Simulation summary

| Crystal | Case | Theory | Remark | log10(k_1/s⁻¹), forward step, T = 200 °C | log10(k_1/s⁻¹), forward step, T = 300 °C | log10(k_1/s⁻¹), forward step, T = 400 °C |
|---|---|---|---|---|---|---|
| the reaction CH3CH(CH3)OH* → CH3CH(CH3)O* + H* on Ru(0001) precovered with 1.9 chd per nm² | 1.59 nm² cell, chd: 1,3-cyclohexadiene | harmonic transition-state theory on rev-vdW-DF2 | this method missed its lab check on clean surfaces' barriers; may be too fast, as any rise to the separated fragments isn't counted | 9.9 | 10.4 | 10.8 |